First-principles data

Within BLYP, Li2MgBr3Cl [Amm2] (remark: doubtful: it includes the strain energy of another functional's geometry) is found to have an excess enthalpy over a mechanical mixture of Cmmm Li2MgBr4 and Cmmm Li2MgCl4 of 4.513 meV per atom.